We ran ωB97M-V//ωB97X-D3(BJ) on the gas-phase dissociation SnMe2Et⁺ → SnMe2 + C2H5⁺ (remark: not checked against measurements) and found that its dissociation energy at 0 K is 3.23 eV. We ran r²SCAN+rVV10 on non-polar orthorhombic HfO2 (space group Pbcn) doped with 3.12 cat.% Co and charge-balanced by oxygen vacancies on 1.56% of oxygen sites (zero pressure, one Hf31CoO63 SQS) (remark: not checked against measurements) and found that its total energy relative to the ferroelectric orthorhombic phase (Pca21) is 81.1 meV per formula unit. When Co interstitial impurity inside a free-standing trigonal-prismatic (2H) MoTe2 monolayer is calculated with hybrid DFT (HSE06) (remark: the defect holds the carrier little better than the perfect sheet does; such values missed their lab check), the (-/2-) level relative to the valence band maximum is 1.94 eV, the (-/2-) level's depth below the conduction band minimum is -0.37 eV and the defect level ε(-1/-2) with respect to the vacuum level is -3.28 eV. When an isolated pair of neutral B and Br atoms (lowest electronic state found, head-on collision, by centre-of-mass energy) is calculated with scalar-relativistic Hartree-Fock (remark: not checked against measurements), the classical turning point at 1 eV is 1.437 Å, the classical turning point at 3 eV is 1.372 Å, the classical turning point at 10 eV is 1.233 Å, the classical turning point at 30 eV is 1.045 Å, the classical turning point at 100 eV is 0.787 Å and the classical turning point at 300 eV is 0.553 Å. We ran r²SCAN with spin–orbit coupling on MgIn3 (space group Pm-3m) (remark: not checked against measurements) and found that its total Fermi surface area, summed over both spins is 31.2 Å⁻², its average Fermi velocity is 15.1 ×10⁵ m/s and its Fermi-level DOS per atom is 0.323 states/(eV atom). When the gas-phase ion-pair formation e⁻ + GeH3(iBu) → GeH3⁻ + iBu⁺ (rearranged) + e⁻ is calculated with CCSD(T)//ωB97X-D3(BJ) (remark: not checked against measurements), the thermochemical onset at 0 K is 8.22 eV. We ran PBEsol on rescaled r²SCAN geometries (VASP) on the Cu interstitial at the (4,4) quadruple Shockley stacking fault on the (0001) plane of silicon carbide (SiC) (space group P63mc) (polytype 4H, Zhdanov indices listed towards the silicon face, defect charge +1, with respect to its most favourable bulk site on whichever side of the polar fault is lower in energy) (remark: not checked against measurements; uncertain by about 0.01 eV from the potential step across the fault) and found that its site energy E_site for a position adjacent to 4 C and offset 2.2 Å from the middle of the fault toward the anion-polar face is 0.102 eV and its site energy E_site for a position adjacent to 4 C and offset 4.7 Å from the middle of the fault toward the anion-polar face is 0.046 eV. When gaseous VOBr2 (name: dibromooxovanadium) is calculated with binary-encounter-Bethe (BEB) theory on Hartree-Fock orbitals with an ωB97M-V threshold (remark: not checked against measurements; its ionization threshold is unsure; Hartree-Fock's electronic state may differ from DFT's), the ⟨σ_ion v⟩ for Maxwellian electrons at kT_e = 2 eV is 2.6e-16 m³/s, the ⟨σ_ion v⟩ for Maxwellian electrons at kT_e = 3 eV is 2.4e-15 m³/s, the ⟨σ_ion v⟩ for Maxwellian electrons at kT_e = 5 eV is 1.7e-14 m³/s and the ⟨σ_ion v⟩ for Maxwellian electrons at kT_e = 10 eV is 8.5e-14 m³/s. When an In atom (bonded to 6 O; 2.92 Å from the defect) at interstitial H (charge -1; as a hydroxyl; nearest metals Zn at 2.5 Å, Zn at 2.6 Å, In at 2.6 Å, In at 2.8 Å and Ga at 2.9 Å) in amorphous InGaZnO4 is calculated with HSE06 on r²SCAN geometries (remark: such values missed their lab check, which had only other elements; a learned potential made the glass; metals trap two of the electrons, and in HSE06 such forms are almost never as stable as charge +1; includes a lasting rearrangement of the glass), the ¹¹⁵In NMR quadrupolar coupling parameter C_Q is 142 MHz. When a Ru-on-Be substitution in wurtzite beryllium oxide (space group P63mc) is calculated with DFT (r2SCAN), the nearest-neighbour Ru–O distance, charge state +3 is 1.77 Å, the Ru off-site displacement, q = +3 is 0.29 Å, the nearest-neighbour Ru–O distance, charge state +2 is 1.84 Å, the Ru off-site displacement, q = +2 is 0.25 Å, the nearest-neighbour Ru–O distance, charge state +1 is 1.92 Å and the Ru off-site displacement, q = +1 is 0.30 Å. We ran r²SCAN ΔSCF on r²SCAN+rVV10 geometries on a surface Co atom (bonded to 9 Co, and to Cl and Mo of the adsorbate; level with the adsorbate-free surface's top heavy atom; one of 4 alike) beside reacted MoCl5 (split into Cl4Mo (on Co) and Cl (on Co)) on bare Co(0001) slab (at a coverage of 1.19/nm²) (remark: its lab check passed, but had no case like this; other products may be lower; about the mean of a spin-split line) and found that its Co 2p3/2 chemical shift referenced to the substrate's own Co 2p3/2 line is -0.27 eV, its Co 2p3/2 initial-state shift vs. the substrate line is -0.15 eV and its core-hole screening contribution to the Co 2p3/2 BE shift relative to the substrate signal is -0.12 eV. We ran ωB97M-V//ωB97X-D3(BJ) on the O⁻ + La(OH) dissociation channel of isolated LaO(OH)⁻ (remark: not checked against measurements) and found that its dissociation energy at 0 K is 6.19 eV. We ran DFT (r2SCAN) on cleavage along a (111) plane doped with Ga at Si sites in silicon (Si) (space group Fd-3m) (1.95 Ga atoms/nm² (1 per 4 primitive surface cells), charge-neutral supercell, cleaved between atomic layers 2.36 Å apart) (remark: on a k-mesh that may miss the band edges) and found that its computed bandgap after rigid cleavage with the two halves far apart is 0.13 eV. We ran rev-vdW-DF2 on the reaction SiH4* + Cl* → SiH3* + HCl* on the Mo(110) surface (remark: not checked against measurements) and found that its reaction energy E_rxn, non-interacting separate adsorbates is 2.12 eV. We ran hybrid DFT (HSE06) on a Cl-on-N substitution in ordered Ga0.125Al0.875N (space group Cm) (ordered alloy, Wyckoff position 4b coordinated by 3 Al and 1 Ga atoms at 1.90 Å on average, using elemental reservoirs) (remark: a lower state may be missing; not checked against measurements) and found that its defect formation energy E^f for a mid-gap Fermi level is 3.35 eV, its thermodynamically stable charge state at EF = E_VBM + Eg/2 is 2 e, its formation energy in the +2 charge state with the Fermi level at the valence band maximum is -1.88 eV and its formation energy in the 0 charge state with the Fermi level at the valence band maximum is 7.00 eV. When the gas-phase reaction Cu(hfac)2(PMe3) → Cu(hfac)2 + PMe3 (hfac: hexafluoroacetylacetonato) is calculated with r²SCAN-D4//PBE0-D3(BJ) (remark: this method missed its lab check), the bond-breaking enthalpy at 298 K is 92.2 kJ mol⁻¹. When the gas-phase dissociative ionization e⁻ + SiMe3(SH) → SiMe3 + SH⁺ + 2 e⁻ is calculated with CCSD(T)//ωB97X-D3(BJ) (remark: not checked against measurements), the thermochemical onset at 0 K is 14.38 eV. We ran r²SCAN+rVV10 on a free-standing (001) film of 6 cation layers cut from monoclinic (P21/c) ZrO2 (with 1 NH3 taken up on each face per 27 Å² cell) (remark: not checked against measurements) and found that its average Bader charge per cation in cation layer 1 from each surface, both sides averaged is 2.62 e, its average Bader charge per cation in cation layer 2 from each surface, both sides averaged is 2.67 e and its average Bader charge per cation in cation layer 3 from each surface, both sides averaged is 2.67 e. When an O atom (bonded to 4 In at 2.11 to 2.37 Å) (the higher in coupling of 2 such) in amorphous In2O3 (defect-free, quenched sample 1) is calculated with DFT (r2SCAN) (remark: such values missed their lab check; a learned potential made the glass), the ¹⁷O C_Q is 1.59 MHz and the electric-field-gradient (EFG) asymmetry η is 0.48. We ran r²SCAN+rVV10 on SiH(NMe2)3 adsorbed on bare rutile SnO2(110) (molecular adsorbate, areal density 0.78 nm⁻²) (remark: not checked against measurements; depends on the slab's thickness; at best metastable, as a reacted form is lower in r2SCAN+rVV10) and found that its adsorption energy E_ads (negative = exothermic) is -2.50 eV. We ran DFT (PBEsol) on vacancy-compensated Ca-doped Pca2₁ ZrO2, Ca on 3.12% of cation sites and vacancies on 1.56% of O sites (single-domain (111) epitaxial film at 0% in-plane biaxial strain, single Zr31CaO63 SQS, 1 ∥ long axis, 3 ∥ polarization defined relative to the fluorite phase) (remark: not checked against measurements) and found that its elastic stiffness constant C11 is 350 GPa, its elastic stiffness constant C22 is 362 GPa, its elastic stiffness constant C33 is 359 GPa, its elastic stiffness constant C23 is 124 GPa, its elastic stiffness constant C13 is 113 GPa and its elastic stiffness constant C12 is 142 GPa. We ran RPBE on C hopping between interstitial positions in face-centered cubic platinum (path: the lowest for long-range travel) and found that its diffusion barrier is 1.04 eV. When wurtzite AlN with Y on 41.7% of the cation sites (stress-free, one quasi-random Al28Y20N48 cell, uniform polarization reversal through the layered hexagonal structure) is calculated with HSE06 on r²SCAN+rVV10 geometries (remark: not checked against measurements), the ferroelectric switching barrier is 151.0 meV per formula unit. When the reaction BC* → B* + C* on Ru/Si-terminated CsCl-type RuSi(110) is calculated with harmonic transition-state theory on r²SCAN+rVV10//rev-vdW-DF2 (remark: the same calculation in rev-vdW-DF2 missed its lab check on barriers; the surface itself rearranges), the log10(kf/s⁻¹) at 200 °C is 0.5, the log10(kf/s⁻¹) at 300 °C is 2.7 and the log10(kf/s⁻¹) at 400 °C is 4.3. We ran B2GP-PLYP-D3(BJ)//ωB97X-D3(BJ) on the gas-phase dissociative electron attachment e⁻ + HfCl(OH)3 → Hf(OH)3 + Cl⁻ (remark: not checked against measurements) and found that its thermochemical onset at 0 K is 1.87 eV. We ran HSE06+D3(BJ)//r²SCAN+rVV10 on diamond(111), with one H on each top C atom (remark: a thin slab's edges, which may be those of its other face) and found that its valence band maximum relative to the vacuum level is -4.24 eV and its conduction band minimum relative to the vacuum level is -0.72 eV. When a Si atom (bonded to 3 Si at 2.35 to 2.40 Å; 2.2 Å from the defect's centre; 4.6 Å into the Si from the interface) at a Si vacancy (charge -1; spin moment 1 μB; 4.8 Å into the Si from the interface) in a stack of SiO2 film on the Si(110) substrate is calculated with r²SCAN ΔSCF on HSE06 geometries (remark: atoms' shifts narrowly missed their lab check; one small model of the interface; the mean of any spin-split line; includes a move of the unpaired electrons, which photoemission may not show; the frozen core made Si's shifts 12% too large in test molecules), the Si 2p core-level shift (CLS) referenced to the same atom in the defect-free cell is -0.99 eV. When a surface Ti atom (bonded to H and 7 Si, and to N and Si of the adsorbate; 0.1 Å above the adsorbate-free surface's top heavy atom) beside reacted trisilylamine (split into H8NSi3 (on Si and Ti) and H (on Si and Ti)) on clean C54-TiSi2(001) (at a coverage of 0.64/nm²) is calculated with r²SCAN on r²SCAN+rVV10 geometries (remark: the thin slab distorts; the surface is metastable, as it has a lower form; other products may be lower), the Ti Bader charge (ground state) is 1.31 e and the q_Bader(Ti) with the core hole (hole charge included) is 0.90 e. When Pt on In's site in zinc-blende InAs (space group F-43m) is calculated with hybrid DFT (HSE06), the nearest-neighbour Pt–As distance, charge state +1 is 2.41 Å, the Pt off-site displacement, q = +1 is 0.16 Å, the nearest-neighbour Pt–As distance, charge state 0 is 2.44 Å and the Pt off-site displacement, q = 0 is 0.10 Å. When the reaction CH3C(CH)CH* → CH3CCH* + CH* on Al/Ni-terminated NiAl(110) is calculated with harmonic transition-state theory on r²SCAN+rVV10//rev-vdW-DF2 (remark: the same calculation in rev-vdW-DF2 missed its lab check on barriers), the log10(kf/s⁻¹) at 200 °C is 2.9, the log10(kf/s⁻¹) at 300 °C is 4.6, the log10(kf/s⁻¹) at 400 °C is 5.8 and the log10 of the site-normalized backward rate constant in s⁻¹ at unit coverages, 300 °C is 4.6. When the dissociation of adsorbed AlH2F into adsorbed AlH2 and F on the Al/Ir-terminated IrAl(110) surface is calculated with harmonic transition-state theory on RPBE//rev-vdW-DF2 (remark: a bond is so stretched that an adsorbate may be little more than its pieces; the saddle has no imaginary mode on a rigid slab), the log10(kf/s⁻¹) at 200 °C is -5.8, the log10(kf/s⁻¹) at 300 °C is -2.6, the log10(kf/s⁻¹) at 400 °C is -0.4 and the log10 of the site-normalized backward rate constant in s⁻¹ at unit coverages, 300 °C is 9.3. We ran ωB97X-D3(BJ) on the reaction RhCl(CO)2(g) + SiH4(g) → Rh(SiH3)(CO)2(g) + HCl(g) and found that its length of the reacting Rh–Cl bond in the first reactant is 2.24 Å, its MBO of the reacting Rh–Cl bond in reactant 1 is 0.84, its q(Rh) (Hirshfeld, reactant 1) is 0.27 e, its second reactant's reacting H–Si bond length is 1.48 Å and its H–Si Mayer bond order in the second reactant (reacting bond) is 0.96.